Calculated properties

Compound, Space group, Case, Method, Mean isomer shift against Ir metal [mm/s]
HfRuIr6, P4/mmm, 193Ir Mössbauer spectrum, DFT (r2SCAN), 0.44
tetragonal Sc4Ir3Pd, "P4/mmm, no. 123", 193Ir Mössbauer parameters, DFT (r2SCAN), 1.38
orthorhombic LaIr3Al5, "Pnma, no. 62", 193Ir Mössbauer parameters, DFT (r2SCAN), 0.71
tetragonal La2RhIr3Sb4, "P-4m2, no. 115", 193Ir Mössbauer parameters, DFT (r2SCAN), -0.34
tetragonal CoIr5Ga4, "P4/mmm, no. 123", 193Ir Mössbauer parameters, DFT (r2SCAN), -1.06
La3Ir3Si, C2/m, 193Ir Mössbauer spectrum, DFT (r2SCAN), 1.71
FeIr2, Cm, 193Ir Mössbauer spectrum, DFT (r2SCAN), 0.40
ternary skutterudite Ge3Ir2S3, "R-3, no. 148", 193Ir Mössbauer parameters, DFT (r2SCAN), -0.20